Relaxed structures from a DFT study of tricarbonyl(2,3-dimethylbutadiene)ruthenium adsorbed on Si(100)-(2×1), with one OH and one H on each dimer, and every OH on the same side of the row

They can include metastable forms and reference structures, such as a clean host or a free molecule. Learned potentials proposed many of the starting structures, and made any amorphous part.

A slab (C9H34O7RuSi56), relaxed in r2SCAN+rVV10 with the first 32 atoms held:
107
Lattice="10.8715 0 0 0 10.8715 0 0 0 32" pbc="T T F"
H 0.806 0.806 5.006
H 6.239 0.804 5
H 1.912 1.912 5.006
H 7.35 1.914 5
H 3.524 3.524 5.006
H 8.957 3.522 5
H 4.63 4.63 5.006
H 10.068 4.632 5
H 0.804 6.239 5
H 6.242 6.242 5.006
H 7.348 7.348 5.006
H 1.914 7.35 5
H 3.522 8.957 5
H 8.959 8.959 5.006
H 4.632 10.068 5
H 10.066 10.066 5.006
Si 0 0 5.928
Si 5.436 0 5.928
Si 2.718 2.718 5.928
Si 8.154 2.718 5.928
Si 0 5.436 5.928
Si 5.436 5.436 5.928
Si 2.718 8.154 5.928
Si 8.154 8.154 5.928
Si 4.077 1.359 7.287
Si 9.513 1.359 7.287
Si 1.359 4.077 7.287
Si 6.795 4.077 7.287
Si 4.077 6.795 7.287
Si 9.513 6.795 7.287
Si 1.359 9.513 7.287
Si 6.795 9.513 7.287
Si 8.132 0.023 8.642
Si 5.455 2.703 8.646
Si 10.849 2.74 8.646
Si 8.177 5.407 8.642
Si 2.696 5.458 8.644
Si 0.03 8.129 8.641
Si 5.413 8.176 8.643
Si 2.733 10.852 8.646
Si 1.352 1.362 9.932
Si 4.073 4.082 9.931
Si 6.791 6.783 9.915
Si 9.522 9.514 9.911
Si 6.798 1.366 10.074
Si 9.513 4.073 10.085
Si 1.363 6.792 10.083
Si 4.071 9.512 10.075
Si 8.182 8.126 11.208
Si 2.724 2.711 11.251
Si 5.434 5.439 11.255
Si 10.867 10.867 11.253
Si 5.437 0.003 11.456
Si 8.158 2.711 11.488
Si 0.011 5.423 11.481
Si 2.725 8.147 11.482
Si 6.881 9.427 12.646
Si 4.02 1.422 12.73
Si 1.429 3.993 12.741
Si 6.723 4.14 12.729
Si 9.455 6.854 12.724
Si 1.295 9.578 12.722
Si 9.576 1.279 12.758
Si 4.148 6.728 12.755
Si 2.235 0.485 13.942
Si 4.928 3.225 13.948
Si 7.64 5.948 13.917
Si 5.956 7.688 13.931
Si 10.373 8.655 13.932
Si 8.628 10.326 13.938
Si 0.525 2.185 13.972
Si 3.203 4.932 13.97
H 2.601 0.111 15.341
H 5.295 2.848 15.349
H 7.991 5.575 15.322
H 10.746 8.31 15.336
O 2.675 5.324 15.489
O 5.576 8.207 15.466
O 8.081 10.568 15.498
O 0.158 2.535 15.553
H 10.09 2.599 15.747
H 8.046 0.605 15.813
H 6.118 8.946 15.767
H 3.347 5.642 16.101
H 10.069 6.084 16.188
O 8.166 2.572 16.253
H 8.565 7.535 16.618
H 0.132 4.717 16.816
C 7.972 3.347 17.093
C 10.579 5.689 17.066
O 5.094 5.61 17.23
H 0.549 6.357 17.275
C 6.078 5.232 17.683
C 8.452 7.772 17.675
H 7.448 8.164 17.837
H 9.16 8.574 17.906
C 9.701 5.614 18.275
Ru 7.71 4.612 18.461
C 8.71 6.598 18.569
H 10.431 3.689 18.886
C 9.791 4.51 19.191
C 6.998 3.485 19.84
C 7.932 6.383 19.759
H 7.087 7.045 19.908
H 9.774 4.685 20.259
O 6.61 2.822 20.687
H 8.417 6.072 20.675
